Interstitial Na in β-Si3N4 (space group P63/m) (charge +1) was studied in HSE, where its separation between the sodium atom and each of its 6 nearest nitrogen atoms equals 2.48 Å.